Crystal; Space group; System; Theory; Result
Ni₂Co₂Pd₂Si₂Ge; Pm, No. 6; -; SevenNet-0 (machine-learned potential); volume per atom 12.5 Å3/atom
CoPSe (cobalt phosphoselenide); P2₁3, No. 198; (001)-oriented surface, 13.8 Å thick film; HSE06; computed direct band gap 1.195 eV
TiMg; P4/nmm, No. 129; -; r²SCAN; near-Fermi-level density of states (DOS, window half-width ≈ 0.4 eV) 0.615 states/eV per atom
MoScO₄F(110) surface; C2/m, No. 12; 10.5 Å thick film; PBEsol; EA 5.00 eV